PBEsol, from the optical spectrum run on SrTl2Pb in P4/mmm, wavelength: 532, thickness: 10 finished: plasma energy of the free electrons = 6.94 eV
r²SCAN run on K2MgF4 in I4/mmm finished: magnetic moment = 0.0 μB/atom
r2SCAN+rVV10 run on Hg2Se3TeW2 in P3m1 finished: static dielectric constant = 15
PET-MAD, anharmonic (SCPH), at 300 K, on a structure that the potential relaxed and DFT didn't run on C2Cs2N7Na3 in Fmmm, temperature: 300 finished: volume at 300 K by SCPH in a learned potential = 16.86 Å³ per atom
HSE run on Mg2O9Ta2Zn2 in P-3c1 finished: calculated band gap = 5.0 eV
r2SCAN+rVV10 run on OPb2Se in P21/m finished: formation energy = -0.9 eV/atom
r²SCAN run on AgISeSn in P3m1 finished: volume = 32 Å³/atom
linear response in PBEsol run on AuMg6Pb2 in P-62m finished: electron-phonon coupling λ = 0.39
r²SCAN run on CuHLi2 in R-3m finished: phonon-limited resistivity at 300 K along the best direction in r2SCAN = 8.32 μΩ cm, ratio of the highest to the lowest resistivity by direction in r2SCAN = 5.1, phonon-limited resistivity at 77 K by Ziman's formula in r2SCAN = 1.78 μΩ cm, rise of the phonon-limited resistivity with temperature at 300 K in r2SCAN = 0.385 % per K, Drude lifetime of the electrons at 300 K in r2SCAN = 12.3 fs, plasma energy in r2SCAN = 5.92 eV
vdW-DF3-opt2 run on Li3Na5O4 in P-42m finished: formation energy = -1.5 eV/atom
r2SCAN, of the electrons alone run on Li2MgSe2 in P-3m1 finished: birefringence = 0.011, refractive index = 2.195
r2SCAN+rVV10 run on Rb3TaO4 in Cm finished: volume = 22 Å³/atom
HSE run on RbY2CuS4 in Cmcm finished: calculated band gap = 2.0 eV
isotropic Eliashberg theory in PBEsol, with spin-orbit coupling run on BaPtAs in P-6m2 finished: superconducting temperature by isotropic Eliashberg theory, with spin-orbit coupling = 5.4 K
r²SCAN run on Br6CsGe2Rb in R3 finished: calculated band gap = 1.6 eV
GGA-PBEsol run on Au2BaLaSb2 in P-6m2 finished: density = 9.00 g/cm³, states at Fermi level = 0.37 per eV per atom